Task: estimate the r2SCAN meta-GGA result for vanadium trialuminide (space group I4/mmm, No. 139) (D0₂₂, uniaxial tension along [001], other stresses relaxed) (remark: run without spin, though a magnetic state lies lower at the highest stress; past the first instability in r2SCAN).
Answer: deformation energy ΔE at 17.5% strain in tension 278.2 meV/atom, deformation energy ΔE at 20% strain in tension 345.8 meV/atom, deformation energy ΔE at 22.5% strain in tension 416.0 meV/atom, deformation energy ΔE at 25% strain in tension 487.6 meV/atom, deformation energy ΔE at 27.5% strain in tension 559.2 meV/atom and deformation energy ΔE at 30% strain in tension 630.1 meV/atom

Q: What does DFT (PBEsol) give for randomly placed Sb atoms on Mo sites in Mo (space group Im-3m) (12.0 per 100 lattice sites)?
A: The typical nearest-neighbour Sb–Sb separation is 3.13 Å, the typical interatomic distance from antimony to the closest molybdenum atom is 2.72 Å and the typical nearest-neighbour Mo–Mo separation is 2.65 Å.

Task: estimate the rev-vdW-DF2 result for the band of the Si-O stretch of O bonded to Hf and Si (mixed with the bend of OH bonded to Si; 2 modes per cell) at the reacting site before the step O-H* + O-Hf(NEtMe)3* → (O)2Hf(NEtMe)2* + HNEtMe (earlier: Hf(NEtMe)4 binds at O-H and loses NEtMe as HNEtMe) on amorphous SiO2 surface model (OH coverage = 4.1 nm⁻²) (simulation cell of 1.5 nm²) (remark: one small patch, and a learned potential made the glass).
Answer: average length of the stretching bonds 1.626 Å

Q: What does HSE06 hybrid DFT give for an N vacancy near the interface of SiO2 on GaN(1-100) (1.7 Å into the GaN from interface 1, at a site bonded to 4 Ga) (remark: one site in one model; one charge is only metastable; this method missed its lab check)?
A: The Fermi level position above the GaN VBM where the stable charge state changes between -2 and -3 is 4.51 eV, the distance below the GaN CBM of the Fermi level at which charge states -2 and -3 have equal formation energy is -1.30 eV, the -2/-3 trap level above the valence band edge of amorphous SiO2 is 5.40 eV and the (-2/-3) charge transition level below the CBM of amorphous SiO2 is 2.07 eV.

Task: estimate the HSE06 hybrid DFT result for O-on-N substitution close to the Al2O3/GaN(0001) heterointerface (GaN side of interface 2, the N-face (000-1) of GaN facing Al2O3, 1.1 Å in, 1 Al and 3 Ga neighbours) (remark: one site in one model; one charge is only metastable; this method missed its lab check; includes rebonding).
Answer: mass-weighted atomic displacement on charge capture or emission, ΔQ (+1/-1) 6.3 amu^½ Å

Task: estimate the r²SCAN+rVV10 result for TiN (100) surface, bare before adsorption, with 8.4 × 10¹⁴ S atoms/cm² adsorbed (cell area 0.71 nm²) (remark: a rebuilt layer, which a real surface needn't reach; the slab may be too thin).
Answer: Φ 5.55 eV and work function shift with respect to the unmodified surface 2.75 eV

Task: estimate the r2SCAN meta-GGA result for Zn and Ti co-doped wurtzite AlN (8.33% and 8.33% of cation sites, respectively) (0% biaxially strained (0001) film, disorder represented by a single Al40Zn4Ti4N48 SQS, concerted polarization flip through the flat-layered hexagonal structure) (remark: the same calculation in r2SCAN+rVV10 missed its lab check; real films switch at far lower fields).
Answer: theoretical intrinsic coercivity from the steepest slope of the polarization-reversal path, forward 31.9 MV/cm and intrinsic Ec from the steepest slope of the path (backward) 31.1 MV/cm

Q: What does HSE06 hybrid DFT give for the Al_{Mg}–H_{i} center in magnesium oxide (space group Fm-3m, No. 225) (charge +1, spin 1/2, about Cs symmetry, nucleus: Mg with 1 H at 1.84 Å and 6 O at 2.03 to 2.43 Å, 1.84 Å from the atom with the most spin) (remark: this charge is never the stable one; the isotropic part lacks core polarization)?
A: The ²⁵Mg principal hyperfine coupling constant of smallest magnitude is 0.05 MHz, the ²⁵Mg HFC principal component Aii (middle in magnitude) is 0.11 MHz and the magnesium-25 hyperfine interaction along the principal axis of strongest coupling is -2.83 MHz.